Calculated properties

formula; space group; method; ratio of absorption cross-section to particle volume for a small sphere suspended in water at wavelengths of 400 to 700 nm [μm²/μm³]; ratio of absorption cross-section to particle volume for a small sphere suspended in water at wavelengths of 700 to 1350 nm [μm²/μm³]
cubic RhNb6Sb; Pm-3, cubic; DFT-r2SCAN; 11; 2.5